First-principles data

When cation–anion codoped Pca2₁ ZrO2 (Y on 12.5% of cation sites, F on 6.25% of anion sites) (zero stress, single Zr28Y4O60F4 SQS cell, homogeneous polarization switching with polar and spacer layers interchanged) is calculated with r2SCAN (remark: the same calculation in r2SCAN+rVV10 missed its lab check; real films switch at far lower fields), the intrinsic coercive field from max. dE/dP along the path, forward switching is 10.4 MV/cm and the homogeneous-switching coercive field from the path's steepest slope, backward is 4.8 MV/cm. When polar orthorhombic (Pca21) HfO2 ((111) film at 0% biaxial strain, uniform polarization reversal through the tetragonal structure) is calculated with PBEsol (remark: the same calculation in r2SCAN+rVV10 missed its lab check; real films switch at far lower fields), the intrinsic coercive field from max. dE/dP along the path, forward switching is 18.8 MV/cm and the homogeneous-switching coercive field from the path's steepest slope, backward is 18.8 MV/cm.